Compound; Symmetry; Theory; V_zz(Hg) [×10²¹ V/m²]; (V_xx − V_yy)/V_zz at the Hg site; Hg quadrupolar coupling magnitude [MHz]; Highest NQR transition frequency for Hg [MHz]
HgInNpI6; P312; r2SCAN+U; -1.86; 0.08; 17.4; 8.73